RPBE at r²SCAN's lattice gives a Mg_Si center in Si-I (charge 0, C3v but nearly Td symmetry, atom: the defect's Mg, with 4 Si as neighbours) a single-atom (Einstein) wavenumber (stiffest axis, with all other atoms held, 64-site cell, one k-point) of 297 cm-1. r2SCAN gives C on Si's site next to interstitial H in α-quartz SiO2 (P3221) (charge +1, C1 symmetry, atom: the defect's H, with 1 O as neighbours) a single-atom (Einstein) wavenumber (stiffest axis, with all other atoms held) of 3578 cm-1, a single-atom (Einstein) wavenumber (middle axis, with all other atoms held) of 967 cm-1 and a single-atom (Einstein) wavenumber (softest axis, with all other atoms held) of 445 cm-1. PBEsol at r²SCAN's lattice predicts that Si on Hf's site next to Zr on Hf's site in HfO2 (Pca21) (charge -2, C1 symmetry, atom: the defect's Si, with 3 O as neighbours) has a single-atom (Einstein) wavenumber (stiffest axis, with all other atoms held) of 390 cm-1. r2SCAN gives the Oᵢ-Oᵢ complex in 4H-SiC (4H polytype, charge 0, Cs symmetry, atom: the defect's O with the longer distance to its nearest C, with 1 C and 2 Si as neighbours) a single-atom (Einstein) wavenumber (stiffest axis, with all other atoms held) of 932 cm-1, a single-atom (Einstein) wavenumber (middle axis, with all other atoms held) of 581 cm-1 and a single-atom (Einstein) wavenumber (softest axis, with all other atoms held) of 294 cm-1.